First-principles data

Q: What does HSE06 give for orthorhombic BaNd2CoO5 (Immm) (remark: 4f levels left out)?
A: The theoretical least direct gap is 2.98 eV.

Task: estimate the HSE06 result for K2Mg2ZnO4 (C2/c).
Answer: theoretical least direct gap 4.10 eV

Task: estimate the HSE06 result for Pb3(AsO4)2 (P21/c).
Answer: theoretical least direct gap 4.74 eV

Task: estimate the HSE06 result for RbScO2 (P63/mmc).
Answer: theoretical least direct gap 5.55 eV, theoretical band gap with spin-orbit coupling 5.08 eV, density 4.61 g/cm³ and energy above competing phases 15 meV/atom

Q: What does HSE06 give for SrCaMg(BO3)2 (Cm)?
A: The theoretical least direct gap is 6.33 eV, the density is 3.73 g/cm³ and the energy above competing phases is 16 meV/atom.

Task: estimate the HSE06 result for RhAsPo (P213).
Answer: theoretical least direct gap 0.93 eV

Q: What does HSE06 give for NaTeF5 (Pnma)?
A: The theoretical least direct gap is 6.88 eV and the theoretical band gap with spin-orbit coupling is 6.77 eV.

Task: estimate the HSE06 result for YAg3Cl6 (R-3).
Answer: theoretical least direct gap 4.52 eV

Task: estimate the HSE06 result for orthorhombic CsCuO (Cmcm).
Answer: theoretical least direct gap 2.47 eV, theoretical band gap with spin-orbit coupling 2.39 eV, density 4.36 g/cm³ and energy above competing phases -55 meV/atom

Task: estimate the HSE06 result for kesterite-type Cu2ZnGeTe4.
Answer: theoretical least direct gap 0.83 eV, theoretical band gap with spin-orbit coupling 0.48 eV, density 5.85 g/cm³ and energy above competing phases -6 meV/atom
As measured, Cu2ZnGeTe4 (stannite, I-42m) has a density of 6.067 g/cm³ (300 K, X-ray).

Q: What does HSE06 give for tetragonal Mg2AuAlS4 (I-42m)?
A: The theoretical least direct gap is 2.98 eV, the theoretical band gap with spin-orbit coupling is 2.65 eV, the density is 3.83 g/cm³ and the energy above competing phases is 61 meV/atom.

Task: estimate the HSE06 result for langasite-type Ba3Ga3TaSi2O14.
Answer: theoretical least direct gap 5.74 eV, density 5.46 g/cm³ and energy above competing phases -17 meV/atom

Task: estimate the HSE06 result for monoclinic In3AsS3 (Cm).
Answer: theoretical least direct gap 1.32 eV and theoretical band gap with spin-orbit coupling 1.24 eV

Task: estimate the HSE06 result for orthorhombic BiNb2O6F (Imma).
Answer: theoretical least direct gap 3.59 eV and theoretical band gap with spin-orbit coupling 3.18 eV

Task: estimate the HSE06 result for beta-Al2TiO5 (Cmcm).
Answer: theoretical least direct gap 5.01 eV

Task: estimate the HSE06 result for CuAlSeS (I212121).
Answer: theoretical least direct gap 2.66 eV and theoretical band gap with spin-orbit coupling 2.64 eV

Q: What does r²SCAN give for cubic BaTiO3 (spin-restricted)?
A: The theoretical least direct gap is 2.28 eV.
In the lab, BaTiO3 (Pm-3m) shows a band gap of 3.41 eV (thermal gap from high-temperature equilibrium conductivity (above 600 C), conductivity minimum vs PO2).

Task: estimate the HSE06 result for monoclinic TbBi3Se6 (P2_1/m) (remark: 4f levels left out).
Answer: theoretical least direct gap 1.52 eV

Q: What does HSE06 give for rhombohedral Sb2Te2S (R-3m)?
A: The theoretical least direct gap is 0.34 eV and the theoretical band gap with spin-orbit coupling is 0.00 eV.

Task: estimate the HSE06 result for orthorhombic PbTa2O6 (Pnma).
Answer: theoretical least direct gap 3.97 eV

Q: What does HSE06 give for InAlSb2 (P-4m2)?
A: The theoretical least direct gap is 1.17 eV and the theoretical band gap with spin-orbit coupling is 0.93 eV.

Q: What does HSE06 give for orthorhombic BaCuScTe3 (Cmcm)?
A: The theoretical least direct gap is 1.27 eV and the theoretical band gap with spin-orbit coupling is 0.61 eV.

Q: What does HSE06 give for monoclinic SiPN3 (Cc)?
A: The theoretical least direct gap is 5.84 eV.

Task: estimate the HSE06 result for orthorhombic Cs2HgBr4 (Pnma).
Answer: theoretical least direct gap 3.58 eV and theoretical band gap with spin-orbit coupling 3.49 eV

Task: estimate the HSE06 result for trigonal Ba3CaNb2O9 (P-3m1).
Answer: theoretical least direct gap 4.43 eV

Task: estimate the HSE06 result for rhombohedral MgCdTe2 (R3m).
Answer: theoretical least direct gap 2.15 eV and theoretical band gap with spin-orbit coupling 1.86 eV

Task: estimate the HSE06 result for MgV4O10 (P-1).
Answer: theoretical least direct gap 2.68 eV

Task: estimate the HSE06 result for TbGa3(BO3)4 (R32) (remark: 4f levels left out).
Answer: theoretical least direct gap 7.02 eV

Task: estimate the HSE06 result for monoclinic Tl3DySe3 (P2_1/m) (remark: 4f levels left out).
Answer: theoretical least direct gap 2.00 eV and theoretical band gap with spin-orbit coupling 1.31 eV

Q: What does HSE06 give for orthorhombic Zn2Ga2O5 (Pbca)?
A: The theoretical least direct gap is 2.97 eV.

Q: What does r2SCAN0 give for tetragonal Rb2HgF4 (I4/mmm)?
A: The theoretical least direct gap is 6.42 eV, the density is 5.24 g/cm³ and the energy above competing phases is 6 meV/atom.

Task: estimate the HSE06 result for diopside-type CaMgGe2O6.
Answer: theoretical least direct gap 5.29 eV